First-principles data

Task: estimate the DFT (r2SCAN) result for Cu2Au2Ag in C2/c.
Answer: average DOS within approximately ±0.4 eV of the Fermi level 0.260 states/eV per atom, highest phonon frequency at q = 0 for the cell used in the calculation 203.8 cm^-1 and energy relative to the composition-weighted average of Au₄Ag and Cu₄Ag in their Immm forms -23.02 meV atom⁻¹

Task: estimate the rVV10 result for Hf3SnSe6Te2 in P2/m.
Answer: average DOS within approximately ±0.4 eV of the Fermi level 0.236 states/eV per atom, isotropic shear modulus μ (Hill approximation) 15.45 GPa, Hill Young's modulus EH 39.76 GPa and νH 0.286

Task: estimate the r2SCAN+SOC result for Ni5AuSn6 in R-3 (-0.75% biaxial strain in the (0001) plane).
Answer: average DOS within approximately ±0.4 eV of the Fermi level 0.455 states/eV per atom

Q: What does DFT-PBEsol give for La₃ZnCd in Cmcm, no. 63?
A: The average DOS within approximately ±0.4 eV of the Fermi level is 1.038 states/eV per atom, the isotropic shear modulus μ (Hill approximation) is 19.57 GPa, the Hill Young's modulus EH is 49.42 GPa, the highest phonon frequency at q = 0 for the cell used in the calculation is 130.2 cm^-1, the energy relative to the composition-weighted average of La₃Zn₂ and La₃Cd₂ in their I4/mmm forms is 16.76 meV atom⁻¹ and the νH is 0.263.

Task: estimate the optB88-vdW result for Ge₄S₂Se₅Te in P3m1, no. 156.
Answer: average DOS within approximately ±0.4 eV of the Fermi level 0.339 states/eV per atom

Q: What does DFT-PBEsol give for Y₆C₂NO₃ in C2/m, no. 12 (P = 4 GPa)?
A: The average DOS within approximately ±0.4 eV of the Fermi level is 0.132 states/eV per atom.

Q: What does DFT (r2SCAN) give for yttrium disilicide in Fddd, no. 70?
A: The average DOS within approximately ±0.4 eV of the Fermi level is 0.413 states/eV per atom.

Task: estimate the hybrid DFT (HSE06) result for Pd₃Al₂GaO₆ in C2/m, no. 12.
Answer: average DOS within approximately ±0.4 eV of the Fermi level 0.077 states/eV per atom and energy relative to the composition-weighted average of PdGaO₂ and PdAlO₂ in their R-3m forms 4.489 meV atom⁻¹

Q: What does DFT-PBEsol give for Ca3YLu2Rh6 in Cmmm?
A: The average DOS within approximately ±0.4 eV of the Fermi level is 0.381 states/eV per atom.

Q: What does SOGGA give for Mo₂WRuCN in C2, no. 5?
A: The average DOS within approximately ±0.4 eV of the Fermi level is 0.635 states/eV per atom and the energy relative to the composition-weighted average of Mo₃RuCN and W₃RuCN in their Imm2 forms is 9.909 meV atom⁻¹.

Q: What does DFT-PBEsol give for PtCu in P63/mmc?
A: The average DOS within approximately ±0.4 eV of the Fermi level is 0.531 states/eV per atom and the highest phonon frequency at q = 0 for the cell used in the calculation is 242.8 cm^-1.

Task: estimate the DFT (r2SCAN) result for Zn₇S₂Se₂Te₃ in C2/m, no. 12.
Answer: average DOS within approximately ±0.4 eV of the Fermi level 0.172 states/eV per atom

Task: estimate the r2SCAN-L result for Hf₈Rh₂AgAu in I4/mmm, no. 139.
Answer: average DOS within approximately ±0.4 eV of the Fermi level 0.609 states/eV per atom

Task: estimate the DFT (r2SCAN) result for Fe₂IrAu in C2/m, no. 12.
Answer: average DOS within approximately ±0.4 eV of the Fermi level 0.662 states/eV per atom, spin polarization near EF -51.96 %, highest phonon frequency at q = 0 for the cell used in the calculation 239.3 cm^-1 and largest local spin magnetic moment μ_spin 3.276 Bohr magnetons

Q: What does optB86b-vdW give for Au₄Al₂Sn₃BiSb₂ in I-42m, no. 121 (at the lattice parameters of Au₄In₂Sn₃BiSb₂)?
A: The average DOS within approximately ±0.4 eV of the Fermi level is 0.432 states/eV per atom.

Task: estimate the r2SCAN+SOC result for ordered Sn₀.₃₇₅Si₀.₁₂₅Ge₀.₅ in P-43m, no. 215.
Answer: average DOS within approximately ±0.4 eV of the Fermi level 0.038 states/eV per atom and energy relative to the composition-weighted average of SiGe and SnGe in their F-43m forms 32.87 meV atom⁻¹

Q: What does hybrid DFT (HSE06) give for Sc₃Ir₃Rh₃AlGa₂ in Imm2, no. 44?
A: The average DOS within approximately ±0.4 eV of the Fermi level is 0.131 states/eV per atom and the energy relative to the composition-weighted average of ScIrRhGa and ScIrRhAl in their F-43m forms is -0.964 meV atom⁻¹.

Q: What does DFT (LDA) give for ordered Zr₀.₅Ti₀.₅Cl₃ in Fm-3m, no. 225 (remark: not the ground state)?
A: The average DOS within approximately ±0.4 eV of the Fermi level is 0.556 states/eV per atom, the spin polarization near EF is 43.71 % and the largest local spin magnetic moment μ_spin is 0.960 Bohr magnetons.

Task: estimate the TM result for CuPbSeTe in Amm2, no. 38.
Answer: average DOS within approximately ±0.4 eV of the Fermi level 0.475 states/eV per atom

Q: What does hybrid DFT (HSE06) give for Ti₈CO in Fm-3m, no. 225?
A: The average DOS within approximately ±0.4 eV of the Fermi level is 0.746 states/eV per atom, the isotropic shear modulus μ (Hill approximation) is 89.46 GPa, the Hill Young's modulus EH is 227.5 GPa, the highest phonon frequency at q = 0 for the cell used in the calculation is 649.5 cm^-1, the energy relative to the composition-weighted average of Ti₄O and Ti₄C in their Pm-3m forms is -31.38 meV atom⁻¹ and the νH is 0.272.

Q: What does PBEsol+D3(BJ) give for LaAgZnGa₂ in F222, no. 22?
A: The average DOS within approximately ±0.4 eV of the Fermi level is 0.422 states/eV per atom.

Q: What does DFT-PBEsol give for Ca₃La₃AlGa₂Si₃ in C2, no. 5?
A: The average DOS within approximately ±0.4 eV of the Fermi level is 0.578 states/eV per atom, the isotropic shear modulus μ (Hill approximation) is 34.58 GPa, the Hill Young's modulus EH is 86.11 GPa, the highest phonon frequency at q = 0 for the cell used in the calculation is 336.9 cm^-1, the energy relative to the composition-weighted average of CaLaGaSi and CaLaAlSi in their Amm2 forms is 0.953 meV atom⁻¹ and the νH is 0.245.

Task: estimate the mBEEF result for Zr3TiSe2Te6 in P2/m (+2% biaxial strain in the (001) plane).
Answer: average DOS within approximately ±0.4 eV of the Fermi level 0.287 states/eV per atom

Task: estimate the r2SCAN+SOC result for Ti₆SnPb in Amm2, no. 38.
Answer: average DOS within approximately ±0.4 eV of the Fermi level 1.072 states/eV per atom and energy relative to the composition-weighted average of Ti₃Sn and Ti₃Pb in their Cmcm forms 1.156 meV atom⁻¹